According to r2SCAN+rVV10, Sc-doped layered hexagonal AlN (16.7% of cation sites, layers held flat) (pinned to the wurtzite polymorph's (0001) surface mesh, biaxial in-plane strain of -3%, cation disorder from a single Al40Sc8N48 SQS) has a mean Al charge state from Bader partitioning, positive for electron loss of 2.52 e, a mean Sc charge state from Bader partitioning, positive for electron loss of 1.84 e and a mean N charge state from Bader partitioning, positive for electron loss of -2.41 e.

According to HSE06, a substitutional P impurity at the O site in monoclinic InGaZnO4 in P2/m, #10 (ordered cation sublattice, most stable configuration taken separately for each charge state) (remark: not checked against measurements) has a ΔE_f (q = -1, E_F = E_VBM) at a hydrostatic volume change ΔV/V_0 = -1.5% of 279 meV, a ΔE_f (q = -1, E_F = E_VBM) at a hydrostatic volume change ΔV/V_0 = +1.5% of -270 meV, a formation enthalpy change of the defect in charge state -1 with -2% equibiaxial strain in the (001) plane, Fermi energy at the valence-band edge of 306 meV, a formation enthalpy change of the defect in charge state -1 with +2% equibiaxial strain in the (001) plane, Fermi energy at the valence-band edge of -340 meV, a ΔE_f (q = -1, E_F = E_VBM) at -1% strain under uniaxial stress along [100] of 48 meV and a ΔE_f (q = -1, E_F = E_VBM) at +1% strain under uniaxial stress along [100] of -54 meV.

According to transition-state theory on ωB97M-V//r2SCAN+rVV10, the reaction SiCl2(g) + H* → SiHCl2* (insertion in a surface bond) at a surface Ge atom next to Ge on H-terminated Si(001)-(2×1) (periodic surface cell, 2.36 nm²) (remark: not checked against measurements) has a log10 of the rate in s⁻¹ per unoccupied site for gas-phase reactant at 1 Torr crossing the barrier at 400 °C of -1.1, a log10 of the rate in s⁻¹ per unoccupied site for gas-phase reactant at 1 Torr crossing the barrier at 600 °C of -0.4, a log10 of the rate in s⁻¹ per unoccupied site for gas-phase reactant at 1 Torr crossing the barrier at 800 °C of 0.0, a log10 of the rate in s⁻¹ per unoccupied site for gas-phase reactant at 1 Torr crossing the barrier at 1000 °C of 0.4, a lg(k/s⁻¹), adsorbed state → TS, at 400 °C of 6.9 and a lg(k/s⁻¹), adsorbed state → TS, at 600 °C of 8.3.

At the r2SCAN level, the Ge_2Si≡Ge• defect near the interface of SiO2 on unstrained Si0.25Ge0.75(001) (0.5 Å into the Si0.25Ge0.75 from interface 2, total charge 0, reaction: Ge• + H2 → Ge-H + H) (remark: one path at one site in one model; the released atom ends up bonded, not free; the same calculation in HSE06 missed its lab check) shows a relative energy of the initial state (zero: separated neutral dangling bond and H2 gas molecule) of -0.02 eV and a ΔE_rxn (separated reactants → separated products) of 1.47 eV.

According to r2SCAN + Landauer transport, the (32-52) twin boundary in hcp Ru (remark: this method missed its lab check) has a RA of 0.733 fΩ m², a mean probability of electron backscattering at the interface of 53.0 % and an areal Landauer conductance of 0.7227 ×10¹⁵ S/m².

According to a mean-field microkinetic model on rev-vdW-DF2 (worse than guessing on published processes), thermal atomic layer deposition of Al3Ti from Ti(CH3)Cl3, followed by Al(CH3)2Cl and then H2, on the Al-terminated Al3Ti(110) surface (doses: 10 Pa for 2 s then 100 Pa for 10 s then 100 Pa for 10 s, with 5 s purges) (remark: this model missed its lab check; the model has no sink for the precursor's carbon, so any that stays limits growth; saturation is unsure, as dense layers rebuild the surface; self-limited growth, off the film's composition, with solid TiC favoured) has a net growth per cycle of aluminum at a deposition temperature of 300 °C of 0.23 atoms/nm² and a net growth per cycle of titanium at a deposition temperature of 300 °C of 0.20 atoms/nm².

At the rev-vdW-DF2//r2SCAN+rVV10 level, the reaction Cl(g) → Cl(surface) on bare Pt(110) following chlorine adsorption, 9.2 × 10¹⁴ cm⁻² Cl added (0.87 nm^2 surface supercell) (remark: r2SCAN+rVV10 missed its lab check; its electronic state is in doubt; r2SCAN+rVV10's magnetism here may be an artefact) shows a mean reaction energy between zero coverage and this coverage of -2.98 eV.

According to r2SCAN+rVV10, a shorted thin-film capacitor of wurtzite-structured AlN(0001) with Ti-terminated TiN(111) as top and bottom electrodes (16-cation-layer film, NaCl-type TiN coherently strained to it, single domain, atomically abrupt interfaces, polarization pointing from layer 1 to the last layer) (remark: not checked against measurements) has an average cation charge from Bader analysis in cation layer 13 of 2.40 e, an average cation charge from Bader analysis in cation layer 14 of 2.40 e, an average cation charge from Bader analysis in cation layer 15 of 2.40 e and an average cation charge from Bader analysis in cation layer 16 of 1.46 e.

At the TASK on r2SCAN geometries level, Ge-substituted 4H-SiC (P63mc, dopant concentration 7.6×10²⁰ cm⁻³, 1.56% of C positions) (periodic neutral impurity centers of 3m symmetry, pseudo-cubic site with a first shell of 4 Si, pristine r2SCAN lattice vectors, non-SOC calculation) (remark: not checked against measurements; another form is close in energy, and other methods may prefer it) shows a root-mean-square matrix element for electron scattering by dopants, multiplied by the cell volume, at wavevector transfer 1.18 Å⁻¹ and 0.00 eV from the band edge of 17 eV Å³.

At the r2SCAN+rVV10 level, the band of the Si-H stretch of SiH bonded to three Si (one mode per cell) at the reacting site after the step Si-H* + HfBr4 → Si-HfBr3* + HBr on H-saturated Si(100)-2×1 (two H per dimer, one on each Si) (supercell cross-section 1.2 nm²) (remark: the product may have lower forms) shows a bond length averaged over the stretching bonds of 1.489 Å and a Cartesian force constant of the bonded pair projected onto the bond axis of 16.3 eV/Å².

According to r2SCAN, a free-standing 1.32 nm diameter [100] nanowire of cubic Au in Fm-3m, #225 (32 atoms per unit cell) has a proportion of bulk bonds up to 3.5 Å long missing from the unrelaxed as-cut structure of 22 % and a fraction of atoms with CN < CN_bulk in the ideal bulk-truncated structure of 62 %.

According to harmonic transition-state theory on r2SCAN+rVV10//rev-vdW-DF2, the reaction Mo((CH3)3CN)(NH2)* → Mo((CH3)3CN)* + NH2* on Mo/N-terminated β-Mo2N(001) (remark: the same calculation in rev-vdW-DF2 missed its lab check on barriers; the program warned about an electronic state) has a log10 of the forward rate constant in s⁻¹ at 200 °C of -2.1, a log10 of the forward rate constant in s⁻¹ at 300 °C of 0.6, a log10 of the forward rate constant in s⁻¹ at 400 °C of 2.5 and a log10 of the backward rate constant in site⁻¹ s⁻¹ at 300 °C and unit coverages of 11.4.

At the PBE0-D3(BJ)//ωB97X-D3(BJ) level, the gas-phase dissociation C6F14 → CF3CF2CFCF2CF2CF3 + F (parent molecule: perfluorohexane) (remark: not checked against measurements) shows a BDE(0 K) of 4.61 eV.

At the HSE06 level, Ga on Si's site in β-Si3N4 in P63/m (charge -1) (remark: its small supercell probably lowers the symmetry) shows a smallest eigenvalue of the on-site force-constant matrix of Ga of 21.6 eV/Å², an on-site IFC of Ga (intermediate axis) of 24.0 eV/Å² and an on-site force constant of Ga along the stiffest direction of 27.5 eV/Å².

At the HISS level, substitutional Cl on the O site in amorphous In-Ga-O (In:Ga = 1:2) (O site, d(Ga–O) = 1.87, 1.88, 2.04 Å in the defect-free cell, E_F = E_CBM, chemical potentials from ½Cl2 and ½O2) (remark: a learned potential made the glass; not checked against measurements; one site in one model) shows a ΔE_f (charge +1) of 2.90 eV and a ΔE_f (charge -1) of 3.84 eV.

At the HSE06 on r2SCAN geometries level, an O atom (bonded to 3 In and 1 Ga; 3.37 Å from the defect) at an O vacancy (charge +2; the missing O was bonded to 3 In and 1 Ga; nearest metals In at 2.1 Å, In at 2.5 Å, In at 2.5 Å, Ga at 2.8 Å and Ga at 3.7 Å) in amorphous In-Ga-Zn oxide (In:Ga:Zn = 3:2:1) (remark: such values missed their lab check; a learned potential made the glass) shows a ¹⁷O quadrupolar coupling constant C_Q of 1.77 MHz.

At the transition-state theory on r2SCAN+rVV10 level, the reaction Si-N + H2 → Si-H + H-N of one molecule with one Si-N bond in silicon-rich a-SiN:H ([H] = 13 at.%, cell composition Si52N56H16) (a single typical 1.71 Å bond between the attacked Si (bound to 4 N) and the leaving N (bound to 3 Si, angles to the bond 105° and 117°)) (remark: not checked against measurements; the glass is a bond-switching model; other bonds change too; may be several orders of magnitude too high; the attacked bond doesn't fully break; no tunnelling or back reaction) shows a log₁₀ k (k in s⁻¹, from the reactant complex, 25 °C) of -28.8 and a log10 of the rate in s⁻¹, normalized per bond, at the equilibrium gas loading for 1 bar and 25 °C of -33.5.

At the PBEsol level, orthorhombic Li4La3Ge4 in Immm, #71 (structure optimized with r2SCAN, axes chosen so that c > b > a) shows a Sharvin conductance per unit area through the (001) plane of 0.179 ×10¹⁵ S/m², a Sharvin conductance per unit area through the (100) plane of 0.263 ×10¹⁵ S/m², a Sharvin conductance per unit area through the (010) plane of 0.144 ×10¹⁵ S/m², a Sharvin conductance per unit area through the (110) plane of 0.245 ×10¹⁵ S/m², a Sharvin conductance per unit area through the (101) plane of 0.260 ×10¹⁵ S/m² and a Sharvin conductance per unit area through the (011) plane of 0.169 ×10¹⁵ S/m².

According to ωB97X-D3(BJ), an intermediate in the gas-phase ligand-exchange reaction MoO2I2 + AlH3 → MoH(O)2I + AlH2I (S = 0, new bonds formed and old bonds not yet broken) has an Al-I bond distance (bond that forms during the reaction) of 2.58 Å and an Al–I Mayer BO (bond made in the reaction) of 0.68.

At the PBEsol (partly with r2SCAN force constants) + T-matrix and Boltzmann transport level, a substitutional P impurity at the C site in 4H-SiC (4H structure, k site of the C sublattice, defect charge +1, 1e20 defects per cm³, phonon-carrier scattering excluded) (remark: the same calculation in r2SCAN missed its lab check on dopants that give free carriers; the defect's scattering is probably a little low) shows a phonon thermal conductivity normal to the c-axis at 300 K of 287 W/(m K) and a lattice contribution to the thermal conductivity in the c direction at 300 K of 255 W/(m K).

According to r2SCAN+rVV10, one H2O molecule in vitreous Ga2O3 (at the bottleneck in one periodic cell, closest contact 1.37 Å between H of the gas and O of the glass, opening centred 1.86 Å from the nearest atom of the undisturbed structure) (remark: not checked against measurements; a learned potential made the glass; for the intact gas, which may also react with the glass; the gas reacts beyond the saddle; one of the path's saddles is unconfirmed, so the barrier may be too low) has a bottleneck energy of the easiest permeation path through the glass, relative to the permeant in vacuum of 2.11 eV and a zero-point contribution to the permeation barrier of 0.13 eV.

At the transition-state theory on HSE06-D3(BJ)//r2SCAN+rVV10 level, bis(ethylcyclopentadienyl)ruthenium adsorbed on a full inhibitor layer of butylphosphonic acid (bound by BuPO3H2 + OH* → PC4H10O3* + H2O; 5.4 per nm²), less one molecule per cell, on amorphous Al2O3 with 7.2 OH/nm² (simulation cell cross-section 1.11 nm²) (remark: not checked against measurements; one patch of a glass that a learned potential made; the reference layer relaxed to a lower form; the slab has a lower form; with estimated vibrations) shows an E_a(molecular desorption, 250 °C) in the Arrhenius rate law of 0.70 eV, a lg(k_des/s⁻¹), molecular desorption, T = 150 °C of 9.9, a lg(k_des/s⁻¹), molecular desorption, T = 250 °C of 11.5 and a lg(k_des/s⁻¹), molecular desorption, T = 350 °C of 12.6.

At the ωB97X-D3(BJ) level, gaseous Ni(MeCp)H⁻ (doublet, anion of: hydrido(methylcyclopentadienyl)nickel) shows a zero-point energy of 3.116 eV.

According to optB88-vdW//rev-vdW-DF2, the decomposition of surface-bound Al(CH3)I2 to surface-bound Al(CH3)I and iodine adatom on Mo(111) (remark: the same calculation in rev-vdW-DF2 missed its lab check) has an activation energy from the adsorbed reactant of 0.05 eV and an E_TS − E(gas-phase reactant) of -3.89 eV.